With r2SCAN+SOC, we obtain for ordered Zn0.75Cd0.25S0.25Se0.5Te0.25 (P1) (uniaxial [001] strain of -0.8%) a calculated electronic band gap of 1.40 eV.

With DFT (r2SCAN), we obtain for Ti2ZnSi (P4/mmm) a calculated electronic band gap of 0.00 eV.

Calculations on SrLa2S2H4 (I4/mmm) with hybrid DFT (HSE06) yield a calculated electronic band gap of 2.02 eV.

Calculations on ZrTiSb (P4/nmm) with HSE12s yield a calculated electronic band gap of 0.00 eV.